B$_{3}$Al$_{4}$NAs$_{6}$ (Cm), Si incorporated on the B sublattice (Si$_{\mathrm{B}}$) (site 1 of 3), 1 in every 9 substituted / PBEsol / lattice constant a: 6.290 Å / lattice constant b: 3.632 Å / lattice constant c: 21.43 Å / mean distance from the doped site to its 4 nearest neighbours: 2.405 Å / change in volume per atom: 2.182 %
Cu$_{6}$Co$_{6}$Zr$_{2}$P$_{7}$ (Pm), C incorporated on the P sublattice (C$_{\mathrm{P}}$) (site 6 of 7), C doping level: 14.3% / PBE / lattice constant a: 8.974 Å / lattice constant b: 3.615 Å / lattice constant c: 9.127 Å / mean distance from the doped site to its 7 nearest neighbours: 2.291 Å / change in volume per atom: -1.844 %